First-principles data

Crystal	Space group	Case	Functional	Remark	Result
free-standing (100) slab of monoclinic (P21/c) HfO₂ with 6 cation layers	-	H₂O coverage of 1 per 27 Å² on each side	one-shot HSE06 on r2SCAN+rVV10 orbitals and geometries	the same calculation in r2SCAN+rVV10 missed its lab check	surface energy γ (mean of both faces, relative to the crystal and free H2O at 0 K) 0.78 J/m2; reaction energy per H₂O taken up by the bare film (negative if exothermic) -1.781 eV
gas-phase dissociative ionization e⁻ + PCl2(OSiMe3) → PCl2⁺ + OSiMe3 + 2 e⁻	-	-	r2SCAN-D4//ωB97X-D3(BJ)	not checked against measurements	thermodynamic threshold (T = 0 K) 12.84 eV
the reaction CH3N(CH2)CHCHN(CH2)CH2* → CH3N(CH)CHCHN(CH2)CH2* + H* on Ni-terminated δ-Ni2Si(100) (axes b < a < c)	-	-	rev-vdW-DF2	this method missed its lab check	activation barrier relative to the adsorbed reactant 0.88 eV
formation of Hhfac* and CH₃O* from hfac* and CH₃OH* on Ru(0001)	-	Hhfac: hexafluoroacetylacetone (enol), hfac: hexafluoroacetylacetonate	rev-vdW-DF2	-	stretched O-H bond length in the TS geometry (bond breaking) 1.40 angstrom; r(O···H) of the newly forming bond in the transition structure 1.11 angstrom; modulus of the imaginary harmonic frequency of the transition structure on a rigid slab 547 cm-1; net QTAIM charge on the adsorbate in the transition state -1.52 e; zero-point energy correction to the forward activation energy -0.10 eV
wurtzite CoO(0001) with 5.7 bridging OH per nm² (a model of native cobalt oxide)	-	reaction O-H* + Ru(tmm)(CO)3 → O-Ru(CO)3(tmm·H)* (Ru(tmm)(CO)3 = tricarbonyl(trimethylenemethane)ruthenium) at a full inhibitor layer of acetylacetone (enol) (bound by Hacac + OH* → C5H7O2* + H2O; 2.8 per nm²), less one molecule per cell,, 1.40 nm² supercell	HSE06-D3(BJ)//r2SCAN+rVV10	not checked against measurements; from a constrained structure, not a true saddle; the true top may be higher	ΔETS (vs. separated reactants) 1.14 eV; activation barrier relative to the adsorbed state 1.80 eV; change in transition-state energy on inhibition, inhibited minus uninhibited, most favourable site on each surface 0.77 eV
aqueous cleavage of the Si-Si bond of Si(SiH3)(NH2)(OH)-SiH3 (a cluster model of silicon with nitrogen) by OH⁻	-	associative attack at 1 molar etchant, with 3 more water molecules included explicitly	ωB97M-V/C-PCM//B3LYP-D4	this method missed its lab check; the change with temperature is unreliable	log₁₀(k_TST/s⁻¹) per bond (80 °C, [etchant] = 1 M) 5.6
isolated Co adatom on Ta(110) under 3% biaxial tensile strain	-	-	DFT-PBEsol	not checked against measurements; functionals disagree on its spin	minimum activation energy for surface diffusion by hopping 0.636 eV
dangling bond on a Si atom with two Si-Ge bonds and one Si-Si bond near the interface of a HfO₂/SiO₂ gate stack on Si₀.₇₅Ge₀.₂₅(001) pseudomorphically strained to Si	-	0.6 Å into the Si0.75Ge0.25 from interface 4, the lower (001) face of Si0.75Ge0.25 against SiO2, total charge 0, reaction: Si-H → bare Si + H on a nearby anion	HISS + transition-state theory with a kT/h prefactor	one path at one site in one model; the products have a lower arrangement; the same calculation in HSE06 missed its lab check	log10 kr (s⁻¹, ZPE-corrected, T = 125 °C) 8.1; log10 kr (s⁻¹, ZPE-corrected, T = 400 °C) 10.3
free-standing (111) slab of monoclinic (P21/c) ZrO₂ with 5 cation layers	-	H₂O coverage of 4 per 49 Å² on each side	r2SCAN on r2SCAN+rVV10 geometries	not checked against measurements; sensitive to the arrangement of H	absolute electrostatic potential energy difference between the vacuum regions on either side of the slab 0.00 eV
Cl substituting for Sc at the Σ11 (113)[1-10] symmetric tilt grain boundary in L12 Al3Sc	-	with 1.81 solute atoms per square nanometre	LAK + Landauer transport	the same calculation in r2SCAN missed its lab check on pure metals' clean boundaries; may not be converged	ΔRA relative to the clean boundary 0.1 fΩ m²; area-normalized resistance 1.87 fΩ m²; average reflection probability R 51.7 %; specific Landauer conductance (per unit area) 0.2757 ×10¹⁵ S/m²
α-cristobalite SiO₂(101) surface with 4.9 single silanol groups per nm²	-	Hf atom (in C6H15HfO3; bonded to 3 O, and to 2 O of the surface) of the adsorbed product of the step O-H* + Hf(OEt)4 → O-Hf(OEt)3* + EtOH, adsorbate coverage of 0.61 per nm²	HSE06 ΔSCF on r2SCAN+rVV10 geometries	its lab check passed, but had no case like this; its calibration, in a metal, may not carry over; the product may have lower forms; less sure for a transition metal in a compound	hafnium 4f7/2 ionisation energy referred to the adsorbate-free surface's vacuum level after calibration against a single measured line 21.74 eV
Mo((CH3)3CN)2(N(CH3)2)2 adsorbed on Mo(110) precovered with 2.3 (CH3)3CN per nm²	-	surface cell area 1.75 nm²	rev-vdW-DF2	-	q_Bader(ads) -1.17 e; work function shift upon adsorption -0.52 eV; highest unscaled harmonic adsorbate frequency ω_max 3079 cm-1
Rh(Me-amd)(CO)2 adsorbed on Rh(111)	-	Me-amd: N,N'-dimethylacetamidinate	r2SCAN+rVV10//rev-vdW-DF2	the same calculation in rev-vdW-DF2 missed its lab check on binding energies; the slab's lower magnetic state isn't used	harmonic Gibbs free energy of adsorption at 10 Pa and 200 °C -2.63 eV; harmonic Gibbs free energy of adsorption at 10 Pa and 300 °C -2.30 eV; harmonic Gibbs free energy of adsorption at 10 Pa and 400 °C -1.97 eV
hydroxylated β-Ga2O3(010), with 5.8 terminal OH and 5.8 bridging OH per nm²	-	reaction O-H* + InCl3 → O-InCl2* + HCl (first ligand exchange), 1.37 nm² cell	r2SCAN+rVV10	-	r(In-O), bond formed, in the product geometry 2.07 angstrom
beta-Si3N4	P63/m	C on Si's site next to a vacancy of N, charge +3, on the N site with 3 Si at 1.73 Å, atom: C with 3 N at 1.38 to 1.40 Å, part of the defect	r2SCAN ΔSCF	such values missed their lab check; less sure, as charge may have moved towards the hole	C 1s core-level binding energy shift relative to substitutional C on the Si site in charge state 0 0.82 eV; final-state screening term in ΔEB(C 1s) relative to C_Si(q = 0) -0.13 eV
iridium (100) surface	-	-	r2SCAN+rVV10	-	εd (surface-layer Ir, EF = 0) -2.19 eV